Calculated properties

- AlGaCu2Se2S2 in C2: r2SCAN r2SCAN high-frequency relative permittivity 7.31